Calculated properties

crystal, system, method, remark, result
clean (110) InP, "reaction NH3(g) → NH2* + H* (dissociative adsorption; NH2 goes to the In atom and H to the P atom) at two bonded surface atoms (bare In and bare P), 1.47 nm² cell", HSE06-D3(BJ)//r2SCAN+rVV10, not checked against measurements, ΔE_ads of the pre-reaction complex (negative when bound) -1.26 eV; reaction energy ΔEr with respect to the isolated reactants 0.70 eV; ΔE from isolated reactants to the product in its lowest-energy configuration found -0.15 eV
Si₀.₅Ge₀.₅(100)-(2×1) slab with every dimer atom bonded to a single Cl, "etch step (*Ge)2(*GeCl)SiCl + Cl(g) → (*Ge)(*GeCl)SiCl2 + *Ge• (Cl• breaking the Si-Ge back bond, from the Si side), at a site where one Si atom starts bonded to Cl at 2.04, Ge at 2.38, Ge at 2.39, Ge at 2.46 Å, 1.22 nm² cell", rev-vdW-DF2//r2SCAN+rVV10, not checked against measurements; one random arrangement of the alloy; without the halogen atom's spin-orbit coupling, ΔE_ads before reaction (negative if bound) -0.44 eV
α-cristobalite SiO₂(101) terminated by 4.9 non-geminal single silanol groups per nm², "reaction O-Sb(OEt)2* + H → O-Sb(OEt)(OCHMe)* + H2 (hydrogen abstraction by a radical; following O-H* + Sb(OEt)3 → O-Sb(OEt)2* + EtOH; the grafted Sb is bonded to one O of the surface), 1.63 nm² cell", rev-vdW-DF2//r2SCAN+rVV10, not checked against measurements, adsorption energy of the reactant before it reacts (negative values mean binding) -0.08 eV; energy change on going from the separated reactants to the separated products -0.57 eV; reaction energy excluding product desorption (separated reactants to adsorbed products) -0.63 eV; energy cost of desorbing the gaseous product from the surface 0.06 eV
LaCl3(10-10), "ligand transfer Cl* + H(Me2amd) → Me2amd* + HCl (Me2amd = N,N'-dimethylacetamidinate), which hands Me2amd to a top La atom (originally bonded to 8 Cl), 1.96 nm² cell", RPBE//r2SCAN+rVV10, not checked against measurements, "ΔE_ads before reaction (negative if bound) -0.31 eV; energy change of reaction, separated reactants to products after desorption 1.13 eV; E(adsorbed products) − E(separated reactants) 1.23 eV; desorption energy of the gaseous reaction product -0.11 eV"
β-Si3N4(0001) with 6.0 NH2 and 6.0 NH per nm², "reaction N-SiHCl2* + NH2 → N-SiCl2* + NH3 (hydrogen abstraction by a radical; following N-H* + SiHCl3 → N-SiHCl2* + HCl; the grafted Si is bonded to one NH of the surface), 1.50 nm² cell", RPBE//r2SCAN+rVV10, not checked against measurements; no other adsorption site was searched, ΔE_ads of the pre-reaction complex (negative when bound) -0.02 eV
"diamond(111), with one H on each top C atom", "reaction C-H* + ZnEt2 → C-ZnEt* + C2H6 (ligand exchange on a hydrogen-ended surface), 0.88 nm² cell", rev-vdW-DF2//r2SCAN+rVV10, not checked against measurements, adsorption energy of the reactant before it reacts (negative values mean binding) -0.41 eV; energy change on going from the separated reactants to the separated products -0.15 eV; reaction energy excluding product desorption (separated reactants to adsorbed products) -0.37 eV; energy cost of desorbing the gaseous product from the surface 0.21 eV
"Ge(100)-(2×1):OH,H with one OH and one H per dimer and the OH groups aligned along one side of the row", "reaction O-H* + Si2Cl6 → O-Si(SiCl3)Cl2* + HCl (first ligand exchange; SiCl3 = trichlorosilyl), 1.28 nm² cell", r2SCAN+rVV10, not checked against measurements, adsorption energy of the reactant before it reacts (negative values mean binding) -0.79 eV; energy change on going from the separated reactants to the separated products -0.65 eV; reaction energy excluding product desorption (separated reactants to adsorbed products) -1.00 eV; energy cost of desorbing the gaseous product from the surface 0.35 eV
hydroxylated (0001) surface of α-Al₂O₃ with a bridging OH density of 15.3 nm⁻², "reaction O-H* + VO(OiPr)3 → O-VO(OiPr)2* + iPrOH (first ligand exchange), 1.37 nm² cell", HSE06-D3(BJ)//r2SCAN+rVV10, not checked against measurements, adsorption energy of the reactant before it reacts (negative values mean binding) -1.64 eV; energy change on going from the separated reactants to the separated products -0.81 eV; E_rxn at the most stable site found (separated products vs. separated reactants) -0.95 eV; reaction energy excluding product desorption (separated reactants to adsorbed products) -1.03 eV; energy cost of desorbing the gaseous product from the surface 0.22 eV
"Si(111) with a full layer of Cl, one on each top Si atom", "etch step Br2(g) → 2 Br (near the surface, with no covalent bond to it), with none of the surface's bonds parted (the first reaction of Br2 near the Si-Si back bond of (*Si)3SiCl), 1.15 nm² cell", HSE06-D3(BJ)//r2SCAN+rVV10 with a CCSD(T) cluster correction, not checked against measurements, ΔE_ads before reaction (negative if bound) -0.24 eV
pristine GaN(101̄0), "etch step PF3(g) → F (on 1 Ga) + PF2 (on 1 Ga and 1 N), with the surface's Ga-N formed, and Ga-N parted (PF3 breaking its P-F bond), 0.99 nm² cell", RPBE//r2SCAN+rVV10, not checked against measurements; the adsorbed state is a chemically bound adduct; the path starts from an adduct, ΔE_ads prior to reaction (< 0 when bound) 0.21 eV
m-HfO₂(1̄11) (clean), "reaction ZrCp(NMe2)3 → Zr(C5H5)(NMe2)2* + NMe2* (dissociative adsorption), 1.31 nm² cell", rev-vdW-DF2//r2SCAN+rVV10, not checked against measurements; a more strongly bound state lies off this path, adsorption energy of the reactant before it reacts (negative values mean binding) -2.19 eV
adsorbate-free Pt(111), "reaction MoCl5 → MoCl4* + Cl* (dissociative adsorption), 1.07 nm² cell", rev-vdW-DF2//r2SCAN+rVV10, not checked against measurements; its electronic state is in doubt, "adsorption energy of the reactant before it reacts (negative values mean binding) -2.52 eV; energy of reaction, from isolated reactants to product -2.58 eV"
"a-InGaZnO₄ surface, OH coverage 6.9 nm⁻²", "reaction O-HfCl3* + H2O → O-HfCl2(OH)* + HCl (co-reactant's ligand exchange; following O-H* + HfCl4 → O-HfCl3* + HCl; the grafted Hf is bonded to one O and one OH of the surface), 1.16 nm² cell", RPBE//r2SCAN+rVV10, not checked against measurements; one patch of a glass that a learned potential made; other bonds change too; the reference surface relaxed to a lower form, adsorption energy of the reactant before it reacts (negative values mean binding) -0.57 eV; energy change on going from the separated reactants to the separated products 0.43 eV; reaction energy excluding product desorption (separated reactants to adsorbed products) 0.16 eV; energy cost of desorbing the gaseous product from the surface 0.28 eV
"4H-SiC(000-1), with one F on each top C atom", "etch step (*Si)3CF + HF(g) → (*Si)2CHF + *SiF (HF breaking the C-Si back bond), 0.98 nm² cell", rev-vdW-DF2//r2SCAN+rVV10, not checked against measurements; on the hexagonally stacked one of this polytype's two terraces, ΔE_ads prior to reaction (< 0 when bound) -0.08 eV
clean InAs(001)-β2(2×4), "reaction SiH4(g) → SiH3* + H* (dissociative adsorption) at the two atoms of one dimer (bare As and bare As), the dimer is a top one, 2.96 nm² cell", rev-vdW-DF2//r2SCAN+rVV10, not checked against measurements, "adsorption energy of the reactant before it reacts (negative values mean binding) -0.26 eV; energy of reaction, from isolated reactants to product 0.12 eV"
OH-terminated anatase TiO₂(001) with 4.7 terminal OH groups per nm², "reaction O-H* + TiCp2Cl2 → O-Ti(C5H5)2Cl* + HCl (first ligand exchange), 1.28 nm² cell", rev-vdW-DF2//r2SCAN+rVV10, not checked against measurements, adsorption energy of the reactant before it reacts (negative values mean binding) -0.82 eV; energy change on going from the separated reactants to the separated products -0.25 eV; reaction energy excluding product desorption (separated reactants to adsorbed products) -0.50 eV; energy cost of desorbing the gaseous product from the surface 0.26 eV
(111)-oriented bixbyite Y₂O₃ with a clean surface, "ligand transfer O* + BF3 → O-BF2* + F*, which hands F to a top Y atom (originally bonded to 5 O), 1.94 nm² cell", ωB97M-V//r2SCAN+rVV10, not checked against measurements, ΔE_ads before reaction (negative if bound) -2.97 eV
clean In0.5Ga0.5As(110), "reaction AsH3(g) → AsH2* + H* (dissociative adsorption; AsH2 goes to the Ga atom and H to the As atom) at two bonded surface atoms (bare Ga and bare As), 1.46 nm² cell", r2SCAN+rVV10, not checked against measurements; one random arrangement of the alloy, "adsorption energy of the reactant before it reacts (negative values mean binding) -0.61 eV; energy of reaction, from isolated reactants to product -0.23 eV; E_rxn at the most stable site found (product vs. separated reactants) -0.71 eV"
β-ZrF₄ (100) surface, "ligand transfer F* + Ga(CH3)3 → CH3* + GaF(CH3)2, which hands CH3 to a top Zr atom (originally bonded to 6 F), 1.54 nm² cell", RPBE//r2SCAN+rVV10, not checked against measurements, "ΔE_ads before reaction (negative if bound) 0.39 eV; energy change of reaction, separated reactants to products after desorption 1.15 eV; E(adsorbed products) − E(separated reactants) 0.43 eV; desorption energy of the gaseous reaction product 0.72 eV"
clean GaAs(110), "reaction Sb(CH3)3(g) → Sb(CH3)2* + CH3* (dissociative adsorption; Sb(CH3)2 goes to the As atom and CH3 to the Ga atom) at two bonded surface atoms (bare Ga and bare As), 1.35 nm² cell", r2SCAN+rVV10, not checked against measurements, "adsorption energy of the reactant before it reacts (negative values mean binding) -1.14 eV; energy of reaction, from isolated reactants to product -1.36 eV"
bare rutile GeO2(110), "etch step SOCl2(g) → Cl (on 1 Ge) + SOCl (on 1 Ge and 1 O) (SOCl2 breaking its S-Cl bond), 1.07 nm² cell", RPBE//r2SCAN+rVV10, not checked against measurements; sensitive to the slab's thickness, ΔE_ads prior to reaction (< 0 when bound) 0.33 eV; ΔE_rxn from isolated reactants to product -0.01 eV
"fluorinated bixbyite In₂O₃(111), F areal density 3.4 × 10¹⁴ cm⁻²", "ligand transfer F* + AlH(CH3)2 → H* + AlF(CH3)2, which hands H to a top In atom (originally bonded to 3 O and 3 F), 1.78 nm² cell", rev-vdW-DF2//r2SCAN+rVV10, not checked against measurements; the reagent may bind far more strongly at the surface's O, ΔE_ads before reaction (negative if bound) -2.13 eV
CaF₂ (111) surface, "ligand transfer F* + SiCl2(CH3)2 → Cl* + SiFCl(CH3)2, which hands Cl to a top Ca atom (originally bonded to 7 F), 1.52 nm² cell", HSE06-D3(BJ)//r2SCAN+rVV10, not checked against measurements, "ΔE_ads before reaction (negative if bound) -0.59 eV; energy change of reaction, separated reactants to products after desorption -0.70 eV; E(adsorbed products) − E(separated reactants) -1.31 eV; desorption energy of the gaseous reaction product 0.61 eV"
adsorbate-free Cu(111), "reaction H2O → OH* + H* (dissociative adsorption), 0.88 nm² cell", r2SCAN+rVV10, not checked against measurements, "adsorption energy of the reactant before it reacts (negative values mean binding) -0.43 eV; energy of reaction, from isolated reactants to product -0.57 eV; E_rxn at the most stable site found (product vs. separated reactants) -0.64 eV"
"wurtzite-phase ZnO(101̄0) after fluorination, at 11.9 F per nm²", "etch step *ZnF2 + HCl(g) → *ZnF2-Cl + H (on 1 O), where Cl is shared with Zn (HCl splitting its H-Cl bond), 1.34 nm² cell", HSE06-D3(BJ)//r2SCAN+rVV10, "not checked against measurements; the surface is metastable, as it has a lower form", ΔE_ads prior to reaction (< 0 when bound) -0.31 eV; ΔE_rxn from isolated reactants to product -1.05 eV